Calculated properties

Co2NiGa3 (P4/mmm); r2SCAN meta-GGA; formation energy -0.23 eV/atom